monoclinic Ga2O3, Au on the Ga site, charge +1, spin 1/2, on the Ga site with 6 O at a mean 2.00 Å, about C1 symmetry, nucleus: O with 3 Ga at 1.87 to 2.05 Å and 1 Au at 2.25 Å, 2.25 Å from the atom with the most spin / r²SCAN on HSE06 geometries (remark: in a test radical the isotropic part was over 25% off the all-electron value) / ¹⁷O A_iso -83.1 MHz / anisotropic ¹⁷O hyperfine coupling constant b (A∥ = a + 2b) -32.5 MHz
substrate-free ZrO2 film 6 cation layers thick, cut parallel to the (101) plane of the tetragonal P42/nmc crystal, indexed with a = 3.6 Å, b = 3.6 Å, c = 5.2 Å, no adsorbates, Zn-doped in the first cation layer, 1 Zn on Zr sites and 1 O vacancy per 45 Å² cell / LDA on r²SCAN+rVV10 geometries (remark: the same calculation in r2SCAN+rVV10 missed its lab check; the doped film is only metastable; the doped film is only metastable with the dopants in the middle; includes a rearrangement of a face with the dopants in the middle) / Zn segregation energy relative to the central layer of the film, negative for favorable segregation -1.398 eV per Zn